Calculated properties

compound; space group; system; method; remark; ⁹¹Zr isotropic hyperfine coupling constant [MHz]
monoclinic zirconium oxide; -; Nb_Zr-La_Zr associate, charge +1, spin 1/2, about C1 symmetry, nucleus: Zr with 7 O at 2.01 to 2.50 Å, 2.21 Å from the atom with the most spin; r2SCAN on HSE06 geometries; "a lower, rearranged state exists; the isotropic part is numerically unsure by about 3 MHz; the isotropic part lacks core polarization; in a test radical the isotropic part was over 25% off the all-electron value"; 12.6
hafnium zirconate (HfZrO₄); Pc; La_Hf-Ga_Hf associate, polar orthorhombic phase, Hf and Zr in alternate (001) planes, charge -1, spin 1/2, about C1 symmetry, nucleus: Zr with 7 O at 2.05 to 2.32 Å, 2.15 Å from the atom with the most spin; PBEsol on HSE06 geometries; "this charge is never the stable one; the isotropic part is numerically unsure by about 3 MHz; the isotropic part lacks core polarization"; -5.53